DFT results

## fluorinated hexagonal (wurtzite) ZnO(10-10) with a surface F density of 11.9 nm⁻², N atom (bonded to 2 C, and to Zn of the surface) of intact adsorbed pyridine, at a coverage of 0.75/nm²
r²SCAN+rVV10 results
remark: the surface is metastable, as it has a lower form; a bond of the surface opens
bond length N-C: 1.34 Å
bond length N-Zn (to the surface): 2.01 Å
height above the adsorbate-free surface's top heavy atom: 1.3 Å

## (101) surface of α-cristobalite SiO2 with 4.9 Q³ silanols/nm², band of the Si-Cl stretch of Cl bonded to Si (one mode per cell) at the reacting site after the step O-H* + SiMe3Cl → O-SiMe2Cl* + CH4, simulation cell of 1.6 nm²
r²SCAN+rVV10 results
remark: such values missed their lab check in r2SCAN+rVV10; the product may have lower forms; less sure, as it couples to atoms that were held
harmonic wavenumber: 461 cm-1
harmonic wavenumber with D in place of H: 444 cm-1

## amorphous SiO_x network with stoichiometry x = 1.5 (represented by Si44O66), reaction Si-Si + H2 → Si-H + H-Si of one molecule with one Si-Si bond, at one 2.34 Å bond picked as typical, with the attacked Si bonded to 2 O and 2 Si, and the leaving Si to 4 Si at angles of 96°, 97° and 104° to the bond, before the molecule comes
r²SCAN+rVV10 results
remark: the glass is a bond-switching model
Bader charge of the attacked Si: 1.58 e
Bader charge of the leaving Si: 0.24 e

## an O vacancy with added H and F near the interface of SiO2 on the polar faces of 4H-SiC, 0.9 Å into the amorphous SiO2 from interface 1, the Si face, (0001), of 4H-SiC against SiO2
r²SCAN results
remark: one site in one model; its depth differs with its charge; this method missed its lab check
Si-H bond length (charge state 0): 1.449 Å
harmonic Si-H stretch wavenumber (charge state 0): 2406 cm-1
anharmonic Si-H stretch wavenumber (charge state 0): 2345 cm-1
harmonic Si-D stretch wavenumber (charge state 0): 1731 cm-1
anharmonic Si-D stretch wavenumber (charge state 0): 1699 cm-1

## Nb_1 on clean InAs(110)
r²SCAN+rVV10 results
remark: this method missed its lab check on metal adatoms; functionals disagree on its spin; one such structure, met by chance
adsorption energy from the free atom, once it has entered or rearranged the surface: -4.567 eV

## amorphous In-Ga-Zn oxide (In:Ga:Zn = 1:3:2), O atom (bonded to 1 In and 2 Ga; 3.36 Å from the defect) at an O vacancy with one H 3.8 Å away (charge -1; as H on metal; the missing O was bonded to 3 Ga; the metals nearest to the vacant site are Ga at 1.4 Å, In at 2.1 Å, Zn at 2.4 Å, Ga at 3.3 Å and Ga at 3.4 Å)
HSE06 on r²SCAN geometries results
remark: such values missed their lab check; a learned potential made the glass; metals trap two of the electrons, and in HSE06 such forms are almost never as stable as charge +1
quadrupole coupling C_Q of ¹⁷O: 5.78 MHz

## Al(C2H5)3* → Al(C2H5)2* + C2H5* on the Al/Co-terminated CoAl(110) surface with 14.3 preadsorbed Al atoms/nm², A = 0.91 nm²
r²SCAN+rVV10//rev-vdW-DF2 results
remark: the same calculation in rev-vdW-DF2 missed its lab check on clean surfaces' barriers; the saddle has no imaginary mode on a rigid slab; the slab's lower magnetic state isn't used
energy of the transition state relative to the gas-phase reactant: -1.76 eV

## ordered Hf0.5Zr0.5O2 (Pc), W at the Hf position next to a Hf vacancy, polar orthorhombic phase, Hf and Zr in alternate (001) planes, charge -3, spin 1/2, about C1 symmetry, nucleus: W with 7 O at 1.82 to 2.32 Å, part of the defect and with the most spin
HSE results
remark: transition-metal guests' couplings missed their lab check; much of the isotropic part may be the PAW potential's error; the PAW potential made test molecules' isotropic parts too large; the orbital term is left out, and may be large; the isotropic part lacks core polarization; in a test radical the isotropic part was over 25% off the all-electron value
principal ¹⁸³W hyperfine value (smallest in size): -113 MHz
principal ¹⁸³W hyperfine value (middle in size): -185 MHz
principal ¹⁸³W hyperfine value (largest in size): -238 MHz

## the gas-phase ligand exchange GeCl3CH3 + Al(CH3)3 → GeCl2(CH3)2 + Al(CH3)2Cl
transition-state theory with Eckart tunneling on r²SCAN-D4//ωB97X-D3(BJ) results
remark: not checked against measurements
log10 of the rate constant in cm³ molecule⁻¹ s⁻¹ (100 °C, high-pressure limit): -22.6
log10 of the rate constant in cm³ molecule⁻¹ s⁻¹ (200 °C, high-pressure limit): -21.1
log10 of the rate constant in cm³ molecule⁻¹ s⁻¹ (300 °C, high-pressure limit): -20.1
log10 of the rate constant in cm³ molecule⁻¹ s⁻¹ (400 °C, high-pressure limit): -19.4

## amorphous In-Ga oxide (In:Ga = 1:1), hydroxyl's O at interstitial H (charge +1)
LAK with a full core hole on r²SCAN geometries results
remark: such values missed their lab check; a learned potential made the glass; some sites include a lasting rearrangement of the glass
onset of the O K-edge absorption (where the cross-section reaches 0.25 Mb, with 1 eV broadening, calibrated to ZnO's measured peak, mean over the 5 sites where it's bonded to 3 In): 533.43 eV
onset of the O K-edge absorption (where the cross-section reaches 0.25 Mb, with 1 eV broadening, calibrated to ZnO's measured peak, mean over the 9 sites where it's bonded to 1 In and 1 Ga): 533.23 eV
centroid of the O K-edge absorption (over 528 to 548 eV, with 1 eV broadening, calibrated to ZnO's measured peak, mean over 32 sites): 539.52 eV
centroid of the O K-edge absorption (over 528 to 548 eV, with 1 eV broadening, calibrated to ZnO's measured peak, lowest of 32 sites): 538.66 eV
centroid of the O K-edge absorption (over 528 to 548 eV, with 1 eV broadening, calibrated to ZnO's measured peak, highest of 32 sites): 540.05 eV
scatter (1σ) of the centroid of the O K-edge absorption (over 32 sites): 0.32 eV

## single W adatom on the W_0.75Ir_0.25 surface alloy on W(110) (alloyed in the top layer only)
r²SCAN+rVV10 results
remark: not checked against measurements; the added element's arrangement is assumed
hopping diffusion barrier in the easiest direction: 1.587 eV
barrier for exchange with a surface atom: 1.988 eV

## HfSiO4 (I41/amd), interstitial N
r²SCAN results
remark: the spin is unsure; a lower state may be missing; this charge state isn't settled
local moment on the N atom (charge +4, in its PAW sphere): 0.31 μB
local moment on the N atom (charge 0, in its PAW sphere): 0.44 μB

## monoclinic ZrO2 (P21/c), Mg on Zr's site next to Ti on Zr's site, charge -1, spin 1/2, about C1 symmetry, nucleus: O with 1 Mg at 2.17 Å and 2 Zr at 2.21 to 2.26 Å, with the most spin
r²SCAN on HSE06 geometries results
remark: this charge is never the stable one; in a test radical the isotropic part was over 25% off the all-electron value
isotropic ¹⁷O hyperfine coupling a: -90.2 MHz
axial ¹⁷O hyperfine coupling b (A∥ = a + 2b): -116 MHz

## a-In–Ga–Zn–O with cation ratio In:Ga:Zn = 2:3:1, In atom (bonded to 6 O; 3.78 Å from the defect) at an O vacancy holding one H (charge +1; as H on metal; the missing O was bonded to 2 In and 2 Ga; nearest metals In at 2.1 Å, Ga at 2.2 Å, Ga at 2.4 Å, In at 2.5 Å and Zn at 2.9 Å)
LAK on r²SCAN geometries results
remark: such values missed their lab check, which had only other elements; a learned potential made the glass
quadrupole coupling C_Q of ¹¹⁵In: -131 MHz

## hydroxylated (0001) surface of hexagonal La2O3 with 10.0 OH groups per square nanometer, band of the O-H stretch of weakly hydrogen-bonded OH bonded to three La (the higher in wavenumber of 2 such; one mode per cell) at the reacting site before the step O-H* + O-HfCl3* → (O)2HfCl2* + HCl (earlier: HfCl4 binds at O-H and loses Cl as HCl), simulation cell of 1.2 nm²
r²SCAN+rVV10 results
remark: one of several forms of this termination
mean length of the stretching bonds: 0.964 Å
Cartesian force constant between the bond's two atoms (along the bond): 48.5 eV/Å²
hydrogen-bond length from H to Cl: 2.48 Å

## cubic yttrium(III) oxide, Sb at the Y position, ground-state structure at each charge state q
DD-r²SCAN results
remark: not checked against measurements
isotropic principal value of the elastic dipole (positive if it expands the crystal) (charge 0): 2.1 eV